Computed values

At the r2SCAN meta-GGA level, substitutional W on the Ti site in L21 TiCo2Al (1 in 8) shows a ΔE_sub of 1.18 eV.

At the HSE06 hybrid DFT level, substitutional Ni on the Cu site in Cu1 P1 Se1 (#62) (1 in 8) shows a ΔE_sub of 0.41 eV.

At the HSE06 hybrid DFT level, substitutional Ni on the Co site in B2 CoAl (#221) (1 in 16) shows a ΔE_sub of -0.06 eV.

At the GGA-PBEsol level, substitutional Se on the Te site in Bi1 La1 Te1 Y1 (#160) (1 in 7) shows a ΔE_sub of -0.64 eV.

According to PET-OMAD-S (machine-learned potential), Se substituting for Te in Sc5Si2Te (Fmmm) (1 in 4) has a ΔE_sub of -0.36 eV.

According to GGA-PBEsol, substitutional Zn on the Ag site (3-fold site) in Ag4 O4 S1 Te1 (#198) (1 in 16) has a ΔE_sub of -0.45 eV.

According to PET-MAD-S 1.6 (machine-learned potential), substitutional Hf on the Nb site (15-fold site) in Al1 Nb5 Sn2 (#15) (1 in 20) (remark: doubtful) has a ΔE_sub of -0.36 eV.

At the SevenNet-0 (machine-learned potential) level, substitutional In on the Sn site in a sheet of O2 Sn1 (1 in 12) shows a ΔE_sub of 0.69 eV.

At the SevenNet-l3i5 (machine-learned potential) level, S substituting for C in rock-salt TiC (Fm-3m) (1 in 27) shows a ΔE_sub of -0.89 eV.

At the r2SCAN meta-GGA level, substitutional Mn on the Pd site (12-fold site) in Ag1 Pd5 Se1 (#123) (1 in 20) shows a ΔE_sub of -0.54 eV.

At the GGA-PBEsol level, substitutional I on the Se site (site 4 of 6) in As1 Ca1 Se3 (#1) (1 in 18) (remark: doubtful: the cell, or its vacuum, may be too small for this result) shows a ΔE_sub of 0.15 eV.

According to r2SCAN meta-GGA, substitutional S on the Cl site (next to 3 K, 1 Rb and 2 Tl) in Cl4 K2 Rb1 Tl1 (#10) (1 in 16) has a ΔE_sub of 3.07 eV.

At the r2SCAN meta-GGA level, Pb substituting for Bi in Sr5Ga5Bi (P-6m2) (1 in 4) shows a ΔE_sub of 0.50 eV.

According to GGA-PBEsol, substitutional Au on the Pd site in Fe2 Mn1 Ni7 Pd2 (#115) (1 in 8) has a ΔE_sub of 0.30 eV.

According to GGA-PBEsol, substitutional S on the O site (next to 2 Te) in Ca1 O4 Te1 (#60) (1 in 32) (remark: doubtful: the cell isn't fully relaxed) has a ΔE_sub of 2.99 eV.

At the rMS-RPBEl level, substitutional Ni on the Pd site (12-fold site) in Pd5 Si1 Y1 (#123) (1 in 20) (remark: doubtful: it includes the strain energy of another functional's geometry) shows a ΔE_sub of 1.13 eV.

At the GGA-PBEsol level, substitutional vanadium on the Y site (site 2 of 2) in Si3 Y1 (#139) (1 in 8) (remark: doubtful) shows a ΔE_sub of 2.88 eV.

At the r2SCAN meta-GGA level, Ag substituting for S in S (P3221) (1 in 54) shows a ΔE_sub of 0.69 eV.

According to r²SCAN+rVV10, Zr substituting for Ti in TiSn3S2Se6 (P3m1) (1 in 4) has a ΔE_sub of -0.97 eV.

At the r2SCAN meta-GGA level, substitutional Na on the Sr site (site 1 of 2) in Ba1 Cu1 Sr2 (#160) (1 in 14) shows a ΔE_sub of 0.65 eV.

At the HSE06+D3(BJ) level, substitutional Pb on the Sb site (site 3 of 3) in Sb2 Se1 (#164) (1 in 24) (remark: doubtful: it includes the strain energy of another functional's geometry) shows a ΔE_sub of 0.41 eV.

At the r2SCAN meta-GGA level, substitutional Ta on the Mo site in Chevrel-phase Mo3Te4 (1 in 12) shows a ΔE_sub of 0.06 eV.

According to HSE06 hybrid DFT, substitutional Ag on the Hg site (site 6 of 7) in Hg7 Se3 Te4 (#8) (1 in 21) has a ΔE_sub of 0.78 eV.

According to HSE06 hybrid DFT, Cu substituting for Ni in Ni2Mn3O8 (C2/m) (1 in 8) has a ΔE_sub of 1.72 eV.

At the PET-OMat-S (machine-learned potential) level, substitutional S on the As site (site 5 of 6) in As6 In7 Sb1 (#1) (1 in 12) shows a ΔE_sub of -0.45 eV.

According to r2SCAN meta-GGA, Li substituting for Ag in delafossite AgInO2 (R-3m) (1 in 7) has a ΔE_sub of -2.24 eV.

According to r2SCAN meta-GGA, substitutional Zr on the Ta site in C2 Mo1 Nb2 Ta1 (#156) (1 in 4) has a ΔE_sub of 0.06 eV.

According to GGA-PBEsol, substitutional Mn on the Co site (next to 8 Al) in Al3 Co4 Ge1 (#47) (1 in 16) has a ΔE_sub of 0.76 eV.

At the vdW-DF2 level, substitutional Ir on the Ta site in orthorhombic LaTaO4 (1 in 4) (remark: doubtful: it includes the strain energy of another functional's geometry) shows a ΔE_sub of 8.94 eV.

According to r2SCAN meta-GGA, substitutional Be on the Bi site (3-fold site) in pilsenite (Bi4Te3) (1 in 16) has a ΔE_sub of 1.96 eV.

At the HSE06 hybrid DFT level, substitutional Au on the Al site in Al1 N1 (#216) (1 in 16) (remark: doubtful: it includes the strain energy of another functional's geometry) shows a ΔE_sub of 8.72 eV.

At the SevenNet-0+D3(BJ) (machine-learned potential) level, substitutional Ti on the Sc site in Ag1 Ba2 O4 Sc1 (#123) (1 in 4) shows a ΔE_sub of -0.51 eV.